the PdBa₂Ge(112̄0) surface [R3m] (thickness t = 9.0 Å) was studied in vdW-DF3-opt1 (remark: doubtful: it includes the strain energy of another functional's geometry), where its surface energy equals 0.6 J/m².

Within DFT-r2SCAN, Ti₅Hf₅Ge₆ [Amm2] is found to have a lattice constant a of 5.311 Å, a lattice constant b of 13.36 Å and a lattice constant c of 7.818 Å.

Within DFT-r2SCAN, a Sb substitutional on Se in Ba₄SeTe₃ [Cmmm] (substitution level 1/4) is found to have a net spin moment of the cell of 1 μB.

Within optPBE-vdW, Al₄NiRu₃ [I4/mmm] is found to have a density of states within about 0.4 eV of the Fermi level of 0.456 states/eV per atom.

Within DFT-HSE06, a Sn substitutional on Sb in Li₂CsSb [Pmmn] (substitution level 1/8) is found to have a computed widest gap near the Fermi level of 0.567 eV, a computed gap between filled and empty levels of 0.421 eV, a net spin moment of the cell of 1 μB and a largest spin moment on one atom of 0.249 μB.

Within DFT-PBEsol, Sr2Pd3AuSnGe3 [Cm] is found to have a volume of 21 Å³ per atom.

A neutral missing Se atom (site 3 of 3) in Nb₂PtSe₆ [C2/m] (27-atom cell, chemical potentials of the pure elements) was studied in rMS-RPBEl (remark: doubtful: it includes the strain energy of another functional's geometry), where its defect formation energy equals 1.5 eV.

Within DFT-r2SCAN, Zr2PdCu3In2 [P-4m2] is found to have a lattice constant a of 4.557 Å and a lattice constant c of 6.435 Å.

Within r2SCAN+SOC, Pt₅V₄Ti [P4/mmm] is found to have a density of states within about 0.2 eV of the Fermi level of 0.701 states/eV per atom.

Within optPBE-vdW, CaTaGe [P4/nmm] is found to have a density of states within about 0.2 eV of the Fermi level of 0.513 states/eV per atom.

A neutral Rb vacancy (6-fold site) in Rb3CrH6 [Fm-3m] (40-atom cell) was studied in DFT (LDA), where its net spin moment of the cell equals 11 μB and its largest spin moment on one atom equals 2.695 μB.

Within DFT (LDA), C15 Co₂Nb [Fd3̄m] is found to have a density of states within about 0.4 eV of the Fermi level of 1.550 states/eV per atom.

A neutral N vacancy (next to 4 V and 2 W) in V2W2CN3 [Fmm2] (24-atom cell) was studied in DFT-PBEsol, where its density of states within about 0.4 eV of the Fermi level equals 0.428 states/eV per atom, its spin polarisation near the Fermi level equals 3.81 %, its net spin moment of the cell equals 1.247 μB and its largest spin moment on one atom equals 0.217 μB.

Within DFT-r2SCAN, the Al₄CuMo(101) surface [P4/mmm] (thickness t = 10.1 Å) is found to have a mean distance to the nearest neighbour of 2.478 Å, a distance between the film's outermost nuclei of 8.161 Å and a shortest distance between two atoms of 2.413 Å.

An In substitutional on Sn in SnSrTeO₆ [P312] (substitution level 1/6) was studied in PET-OMat-S (machine-learned potential), where its substitution energy equals 1.5 eV.

Within rMS-RPBEl, a neutral missing Hf atom in NbZr₂HfN₄ [I4̄m2] (32 atoms per supercell) (remark: doubtful) is found to have a density of states within about 0.4 eV of the Fermi level of 0.312 states/eV per atom.

Within AM05, the NbHf₂TiC₄(112̄0) surface [R3m] (thickness t = 8.0 Å) is found to have a density of states within about 0.2 eV of the Fermi level of 0.329 states/eV per atom.

Within DFT-r2SCAN, a S substitutional on F in HgCsFCl₂ [P2₁/m] (substitution level 1/6) is found to have a computed widest gap near the Fermi level of 1.328 eV and a computed gap between filled and empty levels of 1.328 eV.

A neutral Mn vacancy (next to 11 Mn and 1 Si) in Mn8Si [I4/mmm] (27-atom cell, Mn-rich) was studied in DFT-r2SCAN (remark: doubtful: the cells may be in different spin or electronic states, so their differences needn't come from the stated change), where its defect formation energy equals -3.7 eV.

Within DFT (LDA), a neutral missing N atom in Al₂Y₆N [Fm3̄m] (36-atom cell, chemical potentials of the pure elements) (remark: doubtful: it includes the strain energy of another functional's geometry) is found to have a defect formation energy of 4.8 eV.

Within DFT-HSE06, Ca3Ga4Al2 [C2/m] is found to have a computed band gap of 0.0 eV.

In₆Rh₅ [Immm] was studied in DFT-PBEsol, where its volume equals 17 Å³ per atom.

Within DFT-PBEsol, a Cl substitutional on Se in Al₂CdS₃Se [P1] (substitution level 1/5) is found to have a substitution energy of 1.1 eV.

Within WC, a neutral missing Ga atom (site 4 of 4) in Al₃Ga₄AsSb₆ [P1] (42-atom cell, chemical potentials of the pure elements) (remark: doubtful: it includes the strain energy of another functional's geometry) is found to have a defect formation energy of 2.1 eV.

Within DFT-r2SCAN, In2B5N7 [Cm] is found to have a lattice constant a of 14.08 Å, a lattice constant b of 2.709 Å and a lattice constant c of 6.617 Å.

Within DFT-PBEsol, the Si₇C(100) surface [I4̄2m] (thickness t = 12.9 Å) is found to have a work function of 4.8 eV.

The (010) surface of Cs2In2As2O [C2/m] (10.8 Å film) was studied in HSE12, where its electron affinity equals 2.5 eV.

Within r2SCAN+D3(BJ), an ultrathin sheet of Ga₂TeS [C2/m] (layer count 2) is found to have a hole mass (harmonic mean over directions) of 2.394 m_e.

Cd substituting for In in YScInAl [P4mm] (1 in 8) was studied in DFT-PBEsol, where its density of states within about 0.4 eV of the Fermi level equals 0.596 states/eV per atom.

Within r2SCAN+D3(BJ), substitutional Mg (site 1 of 2) in S [P3₂] (substitution level 1/27) is found to have a lattice constant a of 7.597 Å, a lattice constant c of 4.320 Å, a mean distance from the doped site to its 2 nearest neighbours of 2.433 Å and a change in volume per atom of 0.087 %.

the AlCdSbSe(112̄0) surface [R3m] (thickness t = 19.5 Å) was studied in DFT-HSE06, where its ionization potential equals 5.5 eV.

ZrSi₂ [P2₁/m] was studied in WC, where its density of states within about 0.4 eV of the Fermi level equals 0.295 states/eV per atom.